Computed values

Crystal; Case; Functional; Remark; Result
bare W(110) slab; "tetrakis(dimethylamido)hafnium adsorbed on a full inhibitor layer of aniline (bound by aniline → C6H6N* + ½ H2; 2.7 per nm²), less one molecule per cell,, supercell area of 1.48 nm²"; transition-state theory on r²SCAN+rVV10; "not checked against measurements; with estimated vibrations"; "molecular desorption activation energy from the local Arrhenius slope at 250 °C 0.96 eV; log10 A (s⁻¹), molecular desorption, 250 °C 19.1; log10 of the rate coefficient for molecular desorption in s⁻¹ at 150 °C 7.6; log10 of the rate coefficient for molecular desorption in s⁻¹ at 250 °C 9.8; log10 of the rate coefficient for molecular desorption in s⁻¹ at 350 °C 11.3"
bare amorphous HfO2; "bis(ethylcyclopentadienyl)ruthenium adsorbed on a full inhibitor layer of aniline (bound by aniline → C6H6N* + H*; 1.7 per nm²), 1.19 nm² cell"; transition-state theory on rev-vdW-DF2//r²SCAN+rVV10; "not checked against measurements; crowded by its periodic images; one patch of a glass that a learned potential made; with estimated vibrations"; "molecular desorption activation energy from the local Arrhenius slope at 250 °C 0.72 eV; log10 of the rate coefficient for molecular desorption in s⁻¹ at 150 °C 9.6; log10 of the rate coefficient for molecular desorption in s⁻¹ at 250 °C 11.3; log10 of the rate coefficient for molecular desorption in s⁻¹ at 350 °C 12.4"